Nb3MoRu5Co3 (Pmm2), +1% uniaxial strain along [001] / DFT (PBE) / average volume per atom: 14 Å³ per atom